DFT results

amorphous Si3N4 with 4.3 NH2 and 4.3 NH per nm², etch step (*N)3Si(NH2) + HF(g) + NH3(g) → (*N)3SiF + NH3(g) + NH3(g) (HF replacing NH2, with NH3 as the proton's relay), at the Si that starts bonded to N at 1.72, N at 1.75, N at 1.77 and N at 1.77 Å, whose 1.72 Å bond breaks, 1.16 nm² cell
functional: RPBE//r²SCAN+rVV10
remark: not checked against measurements; its edge-sharing tetrahedra may be unusually reactive; one patch of a glass that a learned potential made; one site of one small amorphous model; the surface is metastable, as it has a lower form
energy of the separated products relative to the separated reactants: -1.18 eV
final-state energy relative to the separated reactants (products still adsorbed): -1.25 eV
desorption energy E_des of both gas-phase products: 0.08 eV

MoF3* dissociation to MoF2* + F* over the hexagonal MoSi2(10-11) surface with Si termination
functional: rev-vdW-DF2
remark: this method puts whole depositions too far uphill; the surface itself rearranges; a bond is so stretched that an adsorbate may be little more than its pieces
reaction energy with each species adsorbed separately: -0.39 eV

bond scission of adsorbed Al(CH3)2 that gives Al(CH3)* and CH3* on the Al-terminated (100) surface of RuAl
functional: RPBE//rev-vdW-DF2
remark: this method puts whole depositions too far uphill
reaction energy with each species adsorbed separately: 0.27 eV

WO2Cl2* + SiH3* → WO2Cl* + SiH3Cl* on W(110)
functional: r²SCAN+rVV10//rev-vdW-DF2
remark: this method puts whole depositions too far uphill; a pose with a barely broken bond is lower
reaction energy with each species adsorbed separately: 0.08 eV

Rh(CH3)F5 + H → RhF5 + CH4 reaction with all species adsorbed on Al/Rh-terminated RhAl(110)
functional: RPBE//rev-vdW-DF2
remark: this method puts whole depositions too far uphill
reaction energy with each species adsorbed separately: -1.50 eV

reaction MoO2(acac)* → MoO(acac)* + O* on Mo(321), acac: acetylacetonate
functional: r²SCAN+rVV10//rev-vdW-DF2
remark: this method puts whole depositions too far uphill
reaction energy with each species adsorbed separately: -0.92 eV

hydrogen transfer from adsorbed CH3N to the N-terminated ε-TaN(10-11) surface to form adsorbed CH2N
functional: r²SCAN+rVV10//rev-vdW-DF2
remark: not checked against measurements
reaction energy with each species adsorbed separately: -0.63 eV

germanium monolayer on silicon (001)-(2×1), hydrogen-passivated away from the reaction site, reaction SnH2* → Sn* + H2(g) (elimination from an adsorbed fragment; the group's H leaves with one of its own H atoms) bridging neighbouring atoms of two dimers in one row (Ge and Ge), surface cell area 2.36 nm²
functional: RPBE//r²SCAN+rVV10
remark: not checked against measurements
ΔE to the non-interacting products (reaction energy): 0.10 eV
ΔEr to the adsorbed product state, prior to desorption: 0.18 eV
energy needed to release the adsorbed product into the gas phase: -0.08 eV

clean AlN(10-10) surface, etch step SF4(g) → 2 F (each on 1 Al) + SF2 (on 1 N) (SF4 breaking its S-F bond), 0.93 nm² supercell
functional: RPBE//r²SCAN+rVV10
remark: not checked against measurements
E(product) − E(separated reactants): -4.77 eV

formation of adsorbed carbon and boron atoms from adsorbed BC on silicon-terminated NbSi2(10-12)
functional: RPBE//rev-vdW-DF2
remark: not checked against measurements
reaction energy with each species adsorbed separately: 0.47 eV

Ru (0001), bare, reaction C3H8ClSi* + H2O → SiMe3Cl + OH* at a full inhibitor layer of chlorotrimethylsilane (bound by SiMe3Cl → SiC3H8Cl* + ½ H2; 1.9 per nm²), 1.57 nm² surface unit cell
functional: r²SCAN+rVV10
remark: this method missed its lab check on layers' densities and losses; some of the layer's molecules broke further as it was packed; the reference surface relaxed to a lower form; the surface rearranged as it relaxed
ΔE_rxn (separated reactants → adsorbed products): -0.12 eV
energy of the separated products relative to the separated reactants: 0.23 eV
overall reaction energy, separated reactants to separated products (annealed surface): -0.04 eV
energy cost of desorbing the volatile by-product: 0.35 eV

OH-terminated amorphous SiO2 (4.1 OH nm⁻²), reaction O-H* + HfCl4 → O-HfCl3* + HCl at a full inhibitor layer of trimethoxy(propyl)silane (bound by Si(nPr)(OMe)3 + H* → SiC5H13O2* + CH4O; 2.8 per nm²), 1.45 nm² surface unit cell
functional: r²SCAN+rVV10
remark: not checked against measurements; one patch of a glass that a learned potential made; the separated products may be too high; the slab has a lower form
energy of the separated products relative to the separated reactants: 0.47 eV

bare Ge(100) with tilted surface dimers in a p(2×2) arrangement, etch step (*Ge)2(*GeF)GeF → (*Ge)2GeF2 + *Ge (F moving from its neighbour; once the site has reacted with 1 F2), surface unit cell of 1.28 nm²
functional: r²SCAN+rVV10
remark: not checked against measurements
reaction energy: 1.13 eV

elementary step Al(CH3CH(CH2)CH3)2* + ScCl3* → Al(CH3CH(CH2)CH3)2Cl* + ScCl2* on Al3Sc(111) with mixed Al/Sc termination
functional: r²SCAN+rVV10//rev-vdW-DF2
remark: this method puts whole depositions too far uphill
reaction energy with each species adsorbed separately: 0.75 eV

the reaction Ti(CH3C(CH2)CH3)Cl3* → TiCl3* + CH3C(CH2)CH3* on Al-terminated γ-TiAl(110)
functional: rev-vdW-DF2
remark: this method puts whole depositions too far uphill
reaction energy with each species adsorbed separately: 0.03 eV

OH-terminated amorphous Ta2O5 (4.7 OH nm⁻²), reaction O-H* + MoCl5 → O-MoCl4* + HCl at a full inhibitor layer of butanethiol (bound by BuSH + OH* → C4H9S* + H2O; 3.1 per nm²), 1.27 nm² surface unit cell
functional: rev-vdW-DF2//r²SCAN+rVV10
remark: not checked against measurements; one patch of a glass that a learned potential made; other bonds change too; the reference layer relaxed to a lower form; the slab has a lower form
ΔE_rxn (separated reactants → adsorbed products): 0.07 eV
energy of the separated products relative to the separated reactants: 0.20 eV

Si(111) with a full layer of H, one on each top Si atom, etch step (*Si)2Si(OH)2 + H2O2(g) → (*Si)Si(OH)3 + *Si(OH) (H2O2 breaking the Si-Si back bond; once the site has reacted with 1 H2O), surface unit cell of 1.15 nm²
functional: r²SCAN+rVV10
remark: not checked against measurements
E(product) − E(separated reactants): -4.67 eV

reaction Cu(CF3C(O)CC(CF3)O)(vtms)* → Cu(vtms)* + CF3C(O)CC(CF3)O* on Al-terminated θ-CuAl2(001), vtms: vinyltrimethylsilane, SiC5H12
functional: rev-vdW-DF2
remark: this method puts whole depositions too far uphill
reaction energy with each species adsorbed separately: -0.46 eV

Si2N2O (amorphous), reaction Si-O + HBr → Si-Br + H-O of one molecule with one Si-O bond, attacked Si centre linked to 3 O and 1 N, at one 1.63 Å bond selected for a low-lying TS and product, leaving O shared by 2 Si at an angle of 120°
functional: r²SCAN+rVV10
remark: this method missed its lab check on reaction energies; a learned potential made the glass; the attacked bond doesn't fully break
reaction energy relative to the gas-phase molecule and the pristine glass (negative = exothermic): -0.16 eV

Ti(0001) whose terrace holds 0.8 F atoms per nm², etch step *TiF3 + *F → TiF4(g) (the Ti is an adatom, and takes F from the terrace), surface unit cell of 1.19 nm²
functional: rev-vdW-DF2//r²SCAN+rVV10
remark: not checked against measurements; its electronic state is in doubt; r2SCAN+rVV10's magnetism here may be an artefact
reaction energy with the separated products as the final state: 4.09 eV
reaction energy with the products still adsorbed: 0.48 eV
energy of the desorbed gaseous product relative to its adsorbed state: 3.61 eV
reaction energy with the product kept adsorbed in its lowest-energy geometry found: 0.17 eV
E_des (from the most stable adsorbed form found): 3.91 eV

the reaction CH3CHCH* → CH3CHC* + H* on Al/Co-terminated CoAl(110)
functional: r²SCAN+rVV10//rev-vdW-DF2
remark: not checked against measurements; the slab's lower magnetic state isn't used
reaction energy with each species adsorbed separately: -0.59 eV

*CHNH decomposition to *CH + *NH over the Ni/Si-terminated (010) facet of NiSi (lattice constants b < a < c)
functional: RPBE//rev-vdW-DF2
remark: not checked against measurements
reaction energy with each species adsorbed separately: -0.59 eV

reaction Ni(EtCp)* → Ni* + (EtCp)* on Ni(111)
functional: rev-vdW-DF2
remark: this method puts whole depositions too far uphill
reaction energy with each species adsorbed separately: 0.25 eV

reaction Ni(cyclo[CCHCHCHCH])(Cp)* → Ni(Cp)* + cyclo[CCHCHCHCH]* on Ni-terminated δ-Ni2Si(100) (axes b < a < c)
functional: RPBE//rev-vdW-DF2
remark: this method puts whole depositions too far uphill
reaction energy with each species adsorbed separately: 0.36 eV